Q: What does GGA-PBEsol give for MgBe5S2Te4 (P3m1) (uniaxially strained by -1.5% along [0001])?
A: The calculated band gap is 0.57 eV.